First-principles data

Calculations on Ba$_{4}$SrO$_{5}$ (barium strontium oxide) in I4/m with PBE0, of the electrons alone, at long wavelengths yield an index of refraction (n) of 1.901 and an optical birefringence of 0.003. Calculations on Ba$_{5}$Sr$_{2}$O$_{5}$(O$_{2}$)$_{2}$ in I4/mmm with HSEsol, of the electrons alone, at long wavelengths yield an index of refraction (n) of 1.883 and an optical birefringence of 0.043. Calculations on Pb$_{5}$Hf$_{4}$ZrO$_{15}$ (lead hafnium zirconium oxide) in R3m with r²SCAN, of the electrons alone, at long wavelengths yield an index of refraction (n) of 2.309 and an optical birefringence of 0.040. Calculations on Sr$_{7}$Mg$_{5}$Si$_{8}$O$_{28}$ in P1 with r²SCAN, of the electrons alone, at long wavelengths yield an index of refraction (n) of 1.644 and an optical birefringence of 0.016. Calculations on calcite-type gallium borate with HSE06, of the electrons alone, at long wavelengths yield an index of refraction (n) of 1.832 and an optical birefringence of 0.088. With HSE06+D3, of the electrons alone, at long wavelengths, we obtain for indium sulfide bromide in R3m an index of refraction (n) of 2.214 and an optical birefringence of 0.282. Calculations on La$_{2}$CoHfO$_{6}$ (lanthanum cobalt hafnium oxide) in P2$_{1}$/c with HSE06, on the structure from r²SCAN+U+rVV10, of the electrons alone, at long wavelengths yield an index of refraction (n) of 2.093 and an optical birefringence of 0.033. With r²SCAN, of the electrons alone, at long wavelengths, we obtain for zirconium(IV) nitride in Fd$\bar{3}$m an index of refraction (n) of 2.988 and an optical birefringence of 0.000. As measured, Zr3N4 (phase not stated) has a refractive index of 3.2. Calculations on double perovskite barium magnesium tungstate in Fm$\bar{3}$m with r²SCAN, of the electrons alone, at long wavelengths yield an index of refraction (n) of 2.056 and an optical birefringence of 0.000. Calculations on HfB2O5 in P21/c with r²SCAN, of the electrons alone, at long wavelengths yield an index of refraction (n) of 1.945 and an optical birefringence of 0.027. Calculations on Rb$_{3}$Sc$_{2}$AlF$_{12}$ (rubidium scandium aluminum fluoride) in P$\bar{1}$ with r²SCAN, of the electrons alone, at long wavelengths yield an index of refraction (n) of 1.427 and an optical birefringence of 0.013. Calculations on Cs4BaCaH8 in Cmmm with r²SCAN, of the electrons alone, at long wavelengths yield an index of refraction (n) of 1.726 and an optical birefringence of 0.002.